Calculated properties

Within DFT-PBEsol, monoclinic intermetallic CoNiAl2 (P21/m) is found to have a formation enthalpy of -0.37 eV/atom.